Calculated properties

## Cd2Zn3Se3Te2 in R3m, -0.5% biaxial strain in the (11-20) plane
DFT-PBEsol results
energy relative to the unstrained structure: 0.372 meV per atom
mean biaxial stress (tension positive): -0.453 GPa

## Pb4SSe2Te in R3m, -1.5% biaxial strain in the (11-20) plane
DFT-r2SCAN results
energy relative to the unstrained structure: 4.102 meV per atom
mean biaxial stress (tension positive): -1.499 GPa

## GaAlIn4N6 in Pm, +1% uniaxial strain along [100]
DFT-PBEsol results
energy relative to the unstrained structure: 0.783 meV per atom
uniaxial stress (tension positive): 1.827 GPa

## zinc-blende GaN in F-43m, +1.5% uniaxial strain along [111]
WC results
energy relative to the unstrained structure: 2.773 meV per atom
uniaxial stress (tension positive): 5.190 GPa

## Al2In3Sc3N8 in P2/m, -2% uniaxial strain along [010]
DFT-r2SCAN results
energy relative to the unstrained structure: 4.950 meV per atom
uniaxial stress (tension positive): -7.269 GPa

## K2RbBiF6 in R3, +3% biaxial strain in the (11-20) plane
DFT (LDA) results
energy relative to the unstrained structure: 3.512 meV per atom
mean biaxial stress (tension positive): 0.942 GPa

## Fe2CaSi2 in I4/mmm, +2% uniaxial strain along [100]
HSE12 results
remark: doubtful
energy relative to the unstrained structure: 2.813 meV per atom
uniaxial stress (tension positive): 2.678 GPa

## Mg2Zn3CdS2Se4 in P1, -3% biaxial strain in the (100) plane
PET-OMat-S (machine-learned potential) results
energy relative to the unstrained structure: 14.34 meV per atom
mean biaxial stress (tension positive): -3.220 GPa

## ZrHf2N in Cmmm, +2.4% uniaxial strain along [010]
MACE-MPA-0 (machine-learned potential) results
energy relative to the unstrained structure: 5.664 meV per atom
uniaxial stress (tension positive): 4.280 GPa

## Zn2MgN2 in P-3m1, +2% biaxial strain in the (0001) plane
PET-OMat-S+D3(BJ) (machine-learned potential) results
energy relative to the unstrained structure: 7.890 meV per atom
mean biaxial stress (tension positive): 5.717 GPa

## Zn5HgS4Te2 in R3, +1.5% shear strain between [11-20] and [0001]
DFT-r2SCAN results
energy relative to the unstrained structure: 0.366 meV per atom
shearing stress (τ): 0.333 GPa

## ordered Hf0.5Zr0.5O2 in Pmn2_1, +3% uniaxial strain along [100], other dimensions held
DFT-r2SCAN results
energy relative to the unstrained structure: 8.958 meV per atom
uniaxial stress (tension positive): 9.145 GPa

## NiSrTeO6 in P312, +3.6% biaxial strain in the (0001) plane
DFT-PBEsol results
energy relative to the unstrained structure: 26.62 meV per atom
mean biaxial stress (tension positive): 8.748 GPa

## ordered ZnS0.5Se0.5 in R3m, -1% biaxial strain in the (0001) plane
r2SCAN-L results
energy relative to the unstrained structure: 2.217 meV per atom
mean biaxial stress (tension positive): -1.459 GPa

## SnHfS4 in P3m1, +1.5% uniaxial strain along [1-100]
r2SCAN+D3(BJ) results
energy relative to the unstrained structure: 2.107 meV per atom
uniaxial stress (tension positive): 1.962 GPa

## BaCa4Cd in P4/mmm, -3% biaxial strain in the (001) plane
DFT-r2SCAN results
remark: doubtful
energy relative to the unstrained structure: 5.253 meV per atom